amorphous InGaZnO4, O atom (neighbours Ga at 1.89 Å (which has 5 O), Zn at 2.11 Å (5 O), In at 2.14 Å (5 O), In at 2.29 Å (5 O); 2.58 Å from the defect) at an O vacancy holding one H (charge +1; as H on metal; the missing O was bonded to 3 In and 1 Zn; nearest metals Zn at 1.8 Å, In at 2.2 Å, In at 2.3 Å, In at 2.5 Å and Zn at 3.0 Å); r2SCAN ΔSCF (remark: not checked against measurements; a learned potential made the glass; without the cell's charged background, about 0.2 eV higher per unit of positive charge); ΔBE(O 1s) relative to the O mean in the defect-free film 0.25 eV